DFT results

V3WMn2 (P4/mmm) by r2SCAN → intraband plasma frequency 3.63 eV, Fermi velocity v_F (rms) 4.37 ×10⁵ m/s, resistivity–mean free path product (ρλ) 17.1 ×10⁻¹⁶ Ω m², ħω_p,min 1.26 eV, ħω_p (max) 4.36 eV, electrical resistivity times electron mean free path (ρ·λ) for transport along the best axis 12.1 ×10⁻¹⁶ Ω m²
Zr13Ti2 (P-1) by r2SCAN → intraband plasma frequency 3.05 eV, Fermi velocity v_F (rms) 3.02 ×10⁵ m/s, resistivity–mean free path product (ρλ) 17.2 ×10⁻¹⁶ Ω m², ħω_p,min 2.88 eV, ħω_p (max) 3.28 eV, electrical resistivity times electron mean free path (ρ·λ) for transport along the best axis 14.8 ×10⁻¹⁶ Ω m²
CaGa5 (Immm) by r2SCAN → intraband plasma frequency 6.22 eV, Fermi velocity v_F (rms) 10.1 ×10⁵ m/s, resistivity–mean free path product (ρλ) 14.0 ×10⁻¹⁶ Ω m², ħω_p,min 5.06 eV, ħω_p (max) 7.49 eV, electrical resistivity times electron mean free path (ρ·λ) for transport along the best axis 10.1 ×10⁻¹⁶ Ω m²
Y4InN2S (P-6m2) by r2SCAN → intraband plasma frequency 3.47 eV, Fermi velocity v_F (rms) 4.65 ×10⁵ m/s, resistivity–mean free path product (ρλ) 19.5 ×10⁻¹⁶ Ω m², ħω_p,min 1.36 eV, ħω_p (max) 4.14 eV, electrical resistivity times electron mean free path (ρ·λ) for transport along the best axis 13.8 ×10⁻¹⁶ Ω m²
FeAl6Si2 (P-62m) by r2SCAN → intraband plasma frequency 4.58 eV, Fermi velocity v_F (rms) 7.91 ×10⁵ m/s, resistivity–mean free path product (ρλ) 19.7 ×10⁻¹⁶ Ω m², ħω_p,min 3.16 eV, ħω_p (max) 6.56 eV, electrical resistivity times electron mean free path (ρ·λ) for transport along the best axis 10.5 ×10⁻¹⁶ Ω m²
CuBi2 (C2/m) by r2SCAN+rVV10 → intraband plasma frequency 5.47 eV, Fermi velocity v_F (rms) 8.62 ×10⁵ m/s, resistivity–mean free path product (ρλ) 14.9 ×10⁻¹⁶ Ω m², ħω_p,min 4.57 eV, ħω_p (max) 5.93 eV, electrical resistivity times electron mean free path (ρ·λ) for transport along the best axis 12.9 ×10⁻¹⁶ Ω m²
Zr2RhPt5 (Pbam) by r2SCAN → intraband plasma frequency 3.31 eV, Fermi velocity v_F (rms) 3.83 ×10⁵ m/s, resistivity–mean free path product (ρλ) 20.1 ×10⁻¹⁶ Ω m², ħω_p,min 3.23 eV, ħω_p (max) 3.42 eV, electrical resistivity times electron mean free path (ρ·λ) for transport along the best axis 19.2 ×10⁻¹⁶ Ω m²
Y3ZnAl2 (P-3m1) by r2SCAN → intraband plasma frequency 3.15 eV, Fermi velocity v_F (rms) 4.27 ×10⁵ m/s, resistivity–mean free path product (ρλ) 23.6 ×10⁻¹⁶ Ω m², ħω_p,min 3.06 eV, ħω_p (max) 3.33 eV, electrical resistivity times electron mean free path (ρ·λ) for transport along the best axis 23.2 ×10⁻¹⁶ Ω m²